Task: estimate the LDA result for a bilayer of α-In2Se3-type In2S3 (fourfold side down) on α-In2Se3-type In2S3 (fourfold side up) midway between AcBbA BcCaB and AcBbA CaAbC stacking (under a vertical pressure of 8 GPa, sites lettered from the bottom, anions in capitals) (remark: not checked against measurements; a layer's own planes slip at some shifts, so it may keep its form only by symmetry).
Answer: energy (enthalpy) relative to AcBbA BcCaB stacking 97.60 meV per unit cell and interlayer spacing d (between the facing atomic planes) 2.365 angstrom